Computed values

hybrid DFT (HSE06) predicts that rhombohedral SnPbY<sub>2</sub>O<sub>6</sub> in R-3 has a computed direct band gap of 4.453 eV.

HSE06+D3(BJ) gives trigonal ZrHfS<sub>4</sub> in P-3m1 a computed direct band gap of 2.412 eV.

DFT-PBEsol gives rhombohedral AlIn<sub>4</sub>AsP<sub>4</sub> in R3m a computed direct band gap of 0.478 eV.

PBE0 predicts that triclinic YLa<sub>3</sub>S<sub>8</sub> in P1 has a computed direct band gap of 3.662 eV.